Crystal  Case  Method  Remark  C_Q (e²qQ/h) of ⁶⁷Zn [MHz]
InGaZnO4 in a low-density amorphous state at 5.24 g/cm³  Zn atom (bonded to 4 O; 3.79 Å from the defect) at an O vacancy holding one H (charge -1; as H on metal; the missing O was bonded to 1 In and 2 Zn; nearest metals In at 1.7 Å, Zn at 1.8 Å, Zn at 1.9 Å, Zn at 2.5 Å and Zn at 3.2 Å)  LAK on r²SCAN geometries  such values missed their lab check; a learned potential made the glass; metals trap two of the electrons, and in HSE06 such forms are almost never as stable as charge +1  -28.6